Simulation summary

ZrVS₄ (P6̄m2, No. 187), +1% biaxial strain in the (0001) plane, other dimensions held | HSE03 | net magnetization: 0.18 μ_B/atom
WMoN2 (Pmm2), +4.5% shear strain between [001] and [100] | MACE-MPA-0 (machine-learned potential) | total energy per atom referenced to zero strain: 11.16 meV/atom | τ: 8.053 GPa
Cu₂CdSnO₄ (P3̄m1, No. 164), -0.5% biaxial strain in the (10-10) plane | PBEsol (remark: doubtful) | electronic density of states near the Fermi level (within about 0.2 eV): 0.421 states/eV per atom
cubic perovskite caesium germanium iodide | PBEsol | cell length a: 5.836 angstrom | ρ_calc: 4.897 g cm⁻³ | average nearest-neighbor distance: 3.160 angstrom; vs measured: a = 6.05 Å (cubic perovskite, 573 K)
Gd4Ni3Al16 (P4/mmm) | PBE+U | cell length a: 6.084 angstrom | c lattice constant: 11.14 angstrom
Na3As-type trisodium antimonide, +0.75% biaxial strain in the (0001) plane | PET-OMAD-S (machine-learned potential) | lowest Γ-point phonon frequency excluding acoustic modes (imaginary reported as negative): 44.77 cm^-1
Ni₃Al₂ (P4/mmm, No. 123), +2.25% biaxial strain in the (001) plane | PBE | net magnetization: 0.02 μ_B/atom
cubic lanthanum aluminum oxide | LAK (remark: doubtful) | reciprocal of the direction-averaged inverse hole effective mass: 0.935 m_0